Calculated properties

rhombohedral calcium zirconium borate (No. 148) was studied in r2SCAN, averaged at 300 K, where its mean hole mass equals 2.37 mₑ.

Y2Rh3GeH2 (R-3m) was studied in DFT (r2SCAN), where its volume equals 14.3 Å³ per atom.